Crystal, Symmetry, Theory, Cell angle β [degrees]
monoclinic MoO2, "P2_1/c, no. 14", r2SCAN, 120.21